DFT results

TiMoN2O2 [C2/m], -1% biaxial strain in the (010) plane by GGA-PBE (remark: doubtful) → hole mass (harmonic mean over directions) 1.826 m_e
wurtzite SnC [P63mc], +1.5% biaxial strain in the (0001) plane by GLLB-SC → hole mass (harmonic mean over directions) 0.187 m_e
Mg3GeO4 [Cm] by r2SCAN+rVV10 (remark: doubtful) → hole mass (harmonic mean over directions) 2.318 m_e
GeTiO3 [Pm-3m] by GGA-PBE (remark: doubtful) → hole mass (harmonic mean over directions) 1.472 m_e
Ag3AsSe3 [R3c], -1% biaxial strain in the (0001) plane by GGA-PBE → hole mass (harmonic mean over directions) 0.560 m_e, energy relative to the unstrained cell 0.299 meV/atom, mean in-plane stress, positive in tension -0.190 GPa
ordered Sn0.5Si0.5O2 [P21], +3.6% shear strain between [100] and [010] by RPBE (remark: doubtful) → hole mass (harmonic mean over directions) 4.535 m_e
willemite-II Si3N4 [I-43d], +0.75% uniaxial strain along [111] by GGA-PBEsol (remark: doubtful) → hole mass (harmonic mean over directions) 1.317 m_e
Cd3SiO5 [P4/nmm] by PBE+D3 (remark: doubtful) → hole mass (harmonic mean over directions) 1.135 m_e
YSc2In2N5 [P-1] by GGA-PBE (remark: doubtful) → hole mass (harmonic mean over directions) 0.526 m_e
AsPN2Cl4 [Cm], +4.5% uniaxial strain along [010], other dimensions held by PBE+D3(BJ) (remark: doubtful) → hole mass (harmonic mean over directions) 3.797 m_e
CSiO4 [P-6m2] by LAK (remark: doubtful) → hole mass (harmonic mean over directions) 1.908 m_e
Ga2B2N3P [Pmm2], at 2 GPa by r²SCAN (remark: doubtful) → hole mass (harmonic mean over directions) 1.151 m_e
Sr2ZrSnO6 [P4/m] by GGA-PBE → hole mass (harmonic mean over directions) 1.179 m_e
Mg5ZnO6 [P-6m2] by optB88-vdW → hole mass (harmonic mean over directions) 2.307 m_e
ordered GeS0.5Te0.5 [Cm], -2.4% uniaxial strain along [100] by GGA-PBEsol (remark: doubtful: the gap is so narrow that the bands may be inverted) → hole mass (harmonic mean over directions) 0.050 m_e
WMoS3Se [P3m1], +2% biaxial strain in the (0001) plane by r2SCAN+D3(BJ)-ATM → hole mass (harmonic mean over directions) 0.682 m_e, energy relative to the unstrained cell 12.65 meV/atom, mean in-plane stress, positive in tension 5.231 GPa